At the r²SCAN+rVV10 level, Ca4LaTe5 (space group I4/mmm) shows a L* value of 50, a CIELAB a* of 1, a color parameter b* of -11 and a C* value in CIELAB color space of 11.